First-principles data

Crystal; Space group; Method; Remark; Result
Sn9CaSr2; P4/mmm, #123; r2SCAN; -; "occupation n_5s per Sn atom 1.7; DOS-weighted average of E − E_F over occupied Sn 5s states -6.87 eV; occupation n_5p per Sn atom 2.7; DOS-weighted average of E − E_F over occupied Sn 5p states -2.63 eV"
CuBaAs2; Cmcm, #63; r2SCAN; -; "L* value 68; CIE 1976 a* coordinate 5; CIELAB b* (+ yellow, − blue) 4; C* (CIELAB color) 6"
GaCu4Ni; C2/m, #12; r2SCAN; -; "unscreened plasma frequency 6.23 eV; root-mean-square Fermi velocity 6.78 ×10⁵ m/s; bulk resistivity × electron mean free path 9.31 ×10⁻¹⁶ Ω m²; minimum plasma energy ħω_p 5.78 eV; maximum plasma energy ħω_p 6.92 eV; ρ × λ (best axis) 8.15 ×10⁻¹⁶ Ω m²"
ordered BaTe0.75Se0.25; Cmmm, #65; r2SCAN+rVV10 shifted to the HSE06 gap; -; "computed blueshift of the absorption onset from the bandgap 0.36 eV; optical absorption edge at 10 μm⁻¹ (direct transitions only) 2.90 eV; optical absorption coefficient for vertical transitions at a wavelength of 589 nm 0.00 per μm; ideal solar cell efficiency η (thickness L = 0.5 μm, direct absorption) 7.9 %"
PdRh3Sc4; P4/mmm, #123; r2SCAN; -; "nearest-neighbour Sc–Rh distance 2.77 angstrom; nearest-neighbour Sc–Pd distance 2.84 angstrom"
SmPm2CeN4; P2/m, #10; HSE06; 4f levels left out; computed energy gap 0.00 eV
RhFeZr2; P4/mmm, #123; r2SCAN; -; "shear modulus 49.5 GPa; E 134 GPa; Poisson's ratio 0.35; D_calc 8.32 g/cc; bulk modulus B 150 GPa; universal elastic anisotropy (A_U) 0.11"
C12H14CoF2N2O8; C2/m; r2SCAN+rVV10; -; "hole mass 25° off the ab-plane normal 5.2 m0; m*_h,b 17 m0"
monazite-type SrSeO4; -; r2SCAN; -; "V_zz at the Sr nucleus 4.51 ×10²¹ V/m²; asymmetry parameter η of the Sr EFG tensor 0.35; modulus of the strontium nuclear quadrupole coupling e²Qq/h 33.3 MHz; max. NQR freq. (Sr) 5.49 MHz; V_zz at the Se nucleus -0.98 ×10²¹ V/m²; asymmetry parameter η of the Se EFG tensor 0.44"
RhPtTe6; R-3, #148; r2SCAN+rVV10; -; "Pt 5d partial density of states at the Fermi level per eV per Pt atom 0.22; Rh 4d partial density of states at the Fermi level per eV per Rh atom 0.36; Te 5s partial density of states at the Fermi level per eV per Te atom 0.026; Te 5p partial density of states at the Fermi level per eV per Te atom 0.42"
MgTi2O4; P1; HSE06; -; maximum magnitude of the atomic-sphere moment μ(Ti) 0.69 μ_B
La7GeN5; Cmcm, #63; r2SCAN; -; "unscreened plasma frequency 2.48 eV; root-mean-square Fermi velocity 3.96 ×10⁵ m/s; bulk resistivity × electron mean free path 34.0 ×10⁻¹⁶ Ω m²; minimum plasma energy ħω_p 1.23 eV; maximum plasma energy ħω_p 3.14 eV; ρ × λ (best axis) 21.7 ×10⁻¹⁶ Ω m²"